Calculations on Y on Hf's site in HfZrO4 (Pc) (polar orthorhombic phase, Hf and Zr in alternate (001) planes, charge -1) with r²SCAN (remark: such values missed their lab check) yield an initial-state ΔBE(O 1s) vs. defect-free crystal (single atom at r = 3.5 Å from defect center) of -0.15 eV.
Calculations on a complex of a substitutional chlorine impurity at the oxygen site and a substitutional chlorine impurity at the oxygen site in α-Al2O3 (charge 0) with r²SCAN (remark: such values missed their lab check) yield an initial-state ΔBE(O 1s) vs. defect-free crystal (single atom at r = 1.9 Å from defect center) of 0.14 eV, an initial-state ΔEB(O 1s), defective minus perfect crystal, for a single atom 2.3 Å from the defect centre (lower signed value of 2 site types there) of -0.88 eV, an O 1s BE shift vs. defect-free bulk in the initial-state approximation (single atom 2.3 Å from the defect centre, higher-valued of 2 environments at this distance) of 0.10 eV, an initial-state ΔBE(O 1s) vs. defect-free crystal (single atom at r = 2.4 Å from defect center) of 0.08 eV, an initial-state ΔEB(O 1s), defective minus perfect crystal, for a single atom 3.9 Å from the defect centre (lower signed value of 2 site types there) of -0.76 eV and an O 1s BE shift vs. defect-free bulk in the initial-state approximation (single atom 3.9 Å from the defect centre, higher-valued of 2 environments at this distance) of -0.70 eV.
Calculations on hydrogen in an interstitial position in α-quartz SiO2 (charge -1) with r²SCAN (remark: such values missed their lab check) yield an initial-state ΔBE(O 1s) vs. defect-free crystal (single atom at r = 3.2 Å from defect center) of -0.70 eV and an initial-state ΔBE(O 1s) vs. defect-free crystal (single atom at r = 3.3 Å from defect center) of -2.27 eV.
Calculations on a complex of a substitutional silicon impurity at the gallium site and a substitutional aluminum impurity at the gallium site in InGaZnO4 (P2/m) (Ga and Zn ordered in rows, charge +1) with r²SCAN (remark: such values missed their lab check) yield an initial-state ΔBE(O 1s) vs. defect-free crystal (single atom at r = 3.5 Å from defect center) of 0.48 eV.